{"compound": "tetragonal Mo6CoPt", "space_group": "P4/mmm", "system": "neutral interstitial carbon atom (C(i)), 32-atom simulation cell, with respect to the elemental phases", "method": "HSE06 hybrid DFT", "remark": "doubtful: it includes the strain energy of another functional's geometry", "E_form [eV]": -0.9}
{"compound": "monoclinic ordered Ga0.25Al0.75P0.75As0.25", "space_group": "Pm", "system": "neutral aluminum on the phosphorus site (Al(P)) (next to 3 Al and 1 Ga), 32-atom simulation cell, with respect to the elemental phases", "method": "r2SCAN meta-GGA", "E_form [eV]": 4.1}
{"compound": "monoclinic Mg3VO4", "space_group": "P2/c", "system": "neutral interstitial lithium atom (Li(i)), 32-atom simulation cell, with respect to the elemental phases", "method": "GGA-PBEsol", "E_form [eV]": 5.2}
{"compound": "Sc2InGaO6", "space_group": "R3", "system": "neutral Sc vacancy (site 2 of 2), 40-atom cell, from the pure elements", "method": "PET-OMat-S+D3(BJ) (machine-learned potential)", "E_form [eV]": 13.5}
{"compound": "monoclinic HfTi5C3", "space_group": "C2/m", "system": "neutral carbon monovacancy (V(C)) (site 2 of 4), 36-atom simulation cell, with respect to the elemental phases", "method": "SevenNet-0 (machine-learned potential)", "E_form [eV]": 2.3}
{"compound": "trigonal Mn2GeI6", "space_group": "P-31m", "system": "neutral manganese monovacancy (V(Mn)), 27-atom simulation cell, with respect to the elemental phases", "method": "DFT-LDA", "remark": "not the ground state", "E_form [eV]": 1.3}
{"compound": "tetragonal ScGe2TaO8", "space_group": "I-4", "system": "neutral tantalum on the germanium site (Ta(Ge)) (site 1 of 2), 24-atom simulation cell, with respect to the elemental phases", "method": "GGA-PBEsol", "E_form [eV]": -2.1}
{"compound": "CdZn6Te7", "space_group": "R3m", "system": "neutral Te vacancy (site 5 of 7), 42-atom cell, from the pure elements", "method": "DFT-LDA", "remark": "doubtful: it includes the strain energy of another functional's geometry", "E_form [eV]": 3.4}
{"compound": "Ta13Mo3", "space_group": "Amm2", "system": "neutral He interstitial, 32-atom cell, Ta-rich", "method": "r2SCAN+SOC", "remark": "doubtful: it includes the strain energy of another functional's geometry", "E_form [eV]": 3.5}
{"compound": "Fe2CoSnN", "space_group": "P4/mmm", "system": "neutral Co-on-Sn antisite, 30-atom cell, from the pure elements", "method": "GGA-PBEsol", "E_form [eV]": 0.2}
{"compound": "orthorhombic In5AlAs3Sb3", "space_group": "Amm2", "system": "neutral indium monovacancy (V(In)) (5-fold site), 24-atom simulation cell, with respect to the elemental phases", "method": "HSE06 hybrid DFT", "remark": "doubtful: it includes the strain energy of another functional's geometry", "E_form [eV]": 0.5}
{"compound": "cubic TiWMn4", "space_group": "F-43m", "system": "neutral interstitial hydrogen atom (H(i)), 24-atom simulation cell, with respect to the elemental phases", "method": "MS-B86bl", "remark": "doubtful: it includes the strain energy of another functional's geometry", "E_form [eV]": 0.5}
{"compound": "SnGe11", "space_group": "R3", "system": "neutral Ge-on-Sn antisite, 48-atom cell, Sn-rich", "method": "BEEF-vdW", "remark": "doubtful: it includes the strain energy of another functional's geometry", "E_form [eV]": -0.5}
{"compound": "SrMg5Bi4", "space_group": "P-3m1", "system": "neutral Mg vacancy (6-fold site), 40-atom cell, from the pure elements", "method": "PET-OMAD-S (machine-learned potential)", "E_form [eV]": 1.2}
{"compound": "half-Heusler ZrIrAs", "space_group": "F-43m", "system": "neutral As vacancy, 48-atom cell, from the pure elements", "method": "PET-OMAD-S (machine-learned potential)", "E_form [eV]": 4.2}
{"compound": "tetragonal Ba2MgPd4Sb3", "space_group": "P-4m2", "system": "neutral palladium monovacancy (V(Pd)) (site 1 of 3), 40-atom simulation cell, with respect to the elemental phases", "method": "HSE06 hybrid DFT", "remark": "doubtful: it includes the strain energy of another functional's geometry", "E_form [eV]": 1.5}
{"compound": "RaPdO2", "space_group": "Cmcm", "system": "neutral Pd vacancy, 32-atom cell, from the pure elements", "method": "DFT-LDA", "remark": "doubtful: it includes the strain energy of another functional's geometry", "E_form [eV]": 1.0}
{"compound": "tetragonal ordered In0.25Ga0.5Al0.25Sb", "space_group": "I-42m", "system": "neutral indium on the aluminum site (In(Al)), 32-atom simulation cell, with respect to the elemental phases", "method": "HSE06 hybrid DFT", "remark": "doubtful: it includes the strain energy of another functional's geometry", "E_form [eV]": 0.2}
{"compound": "tetragonal PuNTe", "space_group": "P4/nmm", "system": "neutral plutonium monovacancy (V(Pu)), 24-atom simulation cell, with respect to the elemental phases", "method": "SevenNet-l3i5 (machine-learned potential)", "remark": "doubtful: it includes the strain energy of another functional's geometry", "E_form [eV]": 7.8}
{"compound": "Y2ScGa2", "space_group": "P4/mbm", "system": "neutral Sc vacancy, 30-atom cell, from the pure elements", "method": "r2SCAN-L", "remark": "doubtful: it includes the strain energy of another functional's geometry", "E_form [eV]": 2.1}
{"compound": "rhombohedral La3SeO3", "space_group": "R-3", "system": "neutral lanthanum self-interstitial (La(i)), 28-atom simulation cell, with respect to the elemental phases", "method": "MS-PBEl", "remark": "doubtful: it includes the strain energy of another functional's geometry", "E_form [eV]": 4.5}
{"compound": "tetragonal Mg3Si2", "space_group": "P4/mbm", "system": "neutral magnesium monovacancy (V(Mg)) (4-fold site), 40-atom simulation cell, Si-rich chemical potentials", "method": "r2SCAN meta-GGA", "E_form [eV]": 1.1}
{"compound": "Ba4PdZn3", "space_group": "Pmm2", "system": "neutral Zn vacancy (site 2 of 3), 32-atom cell, from the pure elements", "method": "r2SCAN meta-GGA", "E_form [eV]": 0.7}
{"compound": "orthorhombic Cu6InSi", "space_group": "Pmm2", "system": "neutral copper monovacancy (V(Cu)) (site 3 of 4), 32-atom simulation cell, with respect to the elemental phases", "method": "GAM", "remark": "doubtful: it includes the strain energy of another functional's geometry", "E_form [eV]": 1.5}
{"compound": "Mg4Y5Ag", "space_group": "P4/mmm", "system": "neutral Y vacancy (site 2 of 3), 40-atom cell, from the pure elements", "method": "r2SCAN meta-GGA", "E_form [eV]": 1.9}
{"compound": "tetragonal SrIrSi", "space_group": "P4/nmm", "system": "neutral strontium monovacancy (V(Sr)), 24-atom simulation cell, with respect to the elemental phases", "method": "BEEF-vdW", "E_form [eV]": 2.3}
{"compound": "rhombohedral La8P3Se5", "space_group": "R-3m", "system": "neutral selenium monovacancy (V(Se)) (site 1 of 3), 32-atom simulation cell, with respect to the elemental phases", "method": "MACE-MPA-0 (machine-learned potential)", "E_form [eV]": 4.7}
{"compound": "monoclinic Ti5Sn2", "space_group": "C2/m", "system": "neutral titanium monovacancy (V(Ti)) (site 3 of 3), 28-atom simulation cell, Sn-rich chemical potentials", "method": "GGA-PBEsol", "E_form [eV]": 1.5}
{"compound": "rhombohedral titanium(IV) telluride", "space_group": "R-3m", "system": "neutral tellurium on the titanium site (Te(Ti)), 36-atom simulation cell, Ti-rich chemical potentials", "method": "r2SCAN+D3(BJ)", "E_form [eV]": 4.7}
{"compound": "tetragonal ordered Sn0.1Ge0.3Si0.6", "space_group": "I-4m2", "system": "neutral germanium self-interstitial (Ge(i)), 30-atom simulation cell, with respect to the elemental phases", "method": "vdW-DF2", "remark": "doubtful: it includes the strain energy of another functional's geometry", "E_form [eV]": 4.9}
{"compound": "hexagonal Y6Ga2Al", "space_group": "P-62m", "system": "neutral yttrium monovacancy (V(Y)) (12-fold site), 27-atom simulation cell, with respect to the elemental phases", "method": "GGA-PBEsol", "E_form [eV]": 1.2}
{"compound": "orthorhombic tritin tetraoxide", "space_group": "Pbam", "system": "neutral tin monovacancy (V(Sn)) (6-fold site), 42-atom simulation cell, Sn-rich chemical potentials", "method": "r2SCAN meta-GGA", "E_form [eV]": 3.9}